Simulation summary

formula & space group & functional & net magnetization [μ_B/atom] \\
\hline
KCdVBr$_6$ & No. 15 & r²SCAN+U+rVV10 & 0.00 \\